Computed values

Formula  Space group  System  Theory  Remark  Result
RuHfBa₂O₆  P4/mmm  -0.8% biaxial strain in the (001) plane  DFT-r2SCAN  not the ground state  volume per atom 13.6 Å³/atom
HfZr$_2$NbO$_8$  Pmm2  under uniaxial strain of +0.8% in the [001] direction  DFT-PBE  -  lattice parameter a 3.598 Å; lattice parameter b 3.598 Å; cell length c 10.52 Å; theoretical density 7.094 g/cm^3; mean nearest-neighbour distance 2.062 Å; minimum first-shell coordination distance d$_{min}$ of Hf 2.063 Å
ordered Cd$_{0.2}$Hg$_{0.8}$S  P3m1  -  DFT-PBEsol  -  volume per atom 25.4 Å³/atom
NaCuCoO$_2$  Pnma  -  PBE+U  -  volume per atom 12.7 Å³/atom
cubic SrNbO$_3$  -  (001) biaxial strain, ε$_∥$ = +2.4%, ε$_⊥$ = 0  SCAN  doubtful: the k-mesh, or the interpolation on it, may be too coarse  N(E$_F$) 0.269 states/eV per atom
Li$_2$HfWO$_6$  P4/m  -  PET-MAD-S 1.6 (machine-learned potential)  -  wavenumber of the lowest-lying optical phonon at the Brillouin zone centre (negative if imaginary) -252.4 cm⁻¹
MnFeCoNi  Amm2  lattice fixed to that of MnFeCoPd  DFT-PBE  -  calculated band gap E$_g$ 0.00 eV
Pb$_2$CuHgO$_4$  P4/mmm  -  DFT-PBE  -  volume per atom 17.2 Å³/atom
PbBi$_2$S$_2$Te$_2$  I$\bar{4}$m2  -  rSCAN  doubtful: it includes the strain energy of another functional's geometry  formation energy from the elements -0.19 eV per atom
LiZnGa2  P2/m  on the lattice of LiCdGa2  DFT-r2SCAN  -  average DOS within approximately ±0.4 eV of the Fermi level 0.327 states/eV per atom
AgZr$_2$  I4/mmm  lattice fixed to that of CuZr$_2$  DFT (LDA)  -  calculated band gap E$_g$ 0.00 eV
beta-NaS  -  ε$_{biax}$ = -1.5% in the (11$\bar{2}$0) plane  DFT-PBEsol  -  strain perpendicular to the (11$\bar{2}$0) plane 0.989 %
Sc$_2$AlN$_3$  P$\bar{3}$m1  -  DFT-PBE  without LO-TO splitting  ω$_{max}$(Γ) 685 cm⁻¹
CoMnNi  P3m1  lattice fixed to that of CoPtNi  DFT-PBEsol  doubtful  mean nearest-neighbour distance 2.544 Å; average of the 12 shortest interatomic distances from the Mn site 2.598 Å
LiNiRhF6  P42nm  -  PBE+U  -  maximum local spin moment 1.840 μB
ordered CdSe$_{0.5}$Te$_{0.5}$  P3m1  ε$_{biax}$ = +1.5% in the (0001) plane  DFT-PBE  -  wavenumber of the lowest-lying optical phonon at the Brillouin zone centre (negative if imaginary) 28.71 cm⁻¹
ordered Ba$_{0.5}$Ca$_{0.5}$RuO$_3$  P4/mmm  -  MACE-MPA-0 (machine-learned potential)  -  elastic stiffness constant C$_{44}$ 50.47 GPa
RuNbN$_2$  P3m1  pressure: 9 GPa  BLYP  -  average DOS within approximately ±0.2 eV of the Fermi level 0.387 states/eV per atom; ⟨v$_F$⟩ 5.311 10⁵ m/s
rhombohedral MgCoTi₂O₆  No. 146  -  rigid-ion Morse (force field)  -  volume per atom 10.6 Å³/atom
PbBrI  P3m1  +1.6% biaxial strain in the (0001) plane  DFT (LDA)  -  calculated band gap E$_g$ 2.00 eV
ordered Ba$_{0.5}$Sr$_{0.5}$TeO$_3$  Pm  ε$_{biax}$ = +3% in the (001) plane  DFT (LDA)  -  strain energy per atom 9.861 meV per atom; mean in-plane stress (negative in compression) 3.162 GPa
thortveitite-type Mg2As2O7  C2/m  -  PET-OMat-S (machine-learned potential)  -  wavenumber of the lowest-lying optical phonon at the Brillouin zone centre (negative if imaginary) -97.82 cm⁻¹
SnSi$_5$C$_3$Ge$_3$  P3m1  -  optB88-vdW  -  average DOS within approximately ±0.4 eV of the Fermi level 0.267 states/eV per atom
ordered Mg$_{0.2}$Cd$_{0.4}$Zn$_{0.4}$Te  R3m  -  DFT-PBE  -  theoretical density 5.099 g/cm^3; mean nearest-neighbour distance 2.752 Å; lattice parameter a 4.536 Å; cell length c 55.81 Å; average of the 4 shortest interatomic distances from the Te site 2.784 Å
InGa3As3Sb  Amm2  +4.5% shear strain between [010] and [100]  DFT-PBEsol  -  strain energy per atom 3.650 meV per atom; shear stress 1.025 GPa
tetragonal SrCuO$_2$  -  -  CHGNet 0.3.0 (machine-learned potential)  -  volume per atom 13.6 Å³/atom
Cu2H2OS  Pm  -1.6% uniaxial strain along [010]  DFT-PBE  -  strain energy per atom 0.491 meV per atom; uniaxial stress σ (positive in tension) -0.783 GPa
ordered AlAs$_{0.75}$Sb$_{0.25}$  P3m1  -  DFT-PBEsol  -  electron effective mass 0.15 m_0
InSbSeTe$_2$  -  sheet  DFT-PBEsol  doubtful: it includes the strain energy of another functional's geometry  formation energy from the elements -0.22 eV per atom
PbMg3S4  R3m  -  PET-OMAD-S (machine-learned potential)  -  volume per atom 25.0 Å³/atom
Sr$_2$ZrRuO$_6$  I4/m  (100) biaxial strain, ε$_∥$ = -2.4%, ε$_⊥$ = 0  DFT-PBEsol  -  magnetization M 0.20 Bohr magnetons per atom
InNaO  P4/mmm  -  DFT (LDA)  -  average DOS within approximately ±0.2 eV of the Fermi level 0.211 states/eV per atom; ⟨v$_F$⟩ 5.740 10⁵ m/s